First-principles data

Compound & Symmetry & Functional & Film k at 365 nm & Film RI at 365 nm \\
\hline
Fe₇Ni₅ & Cmmm, orthorhombic & r2SCAN, with independent particles & 3.13 & 2.07 \\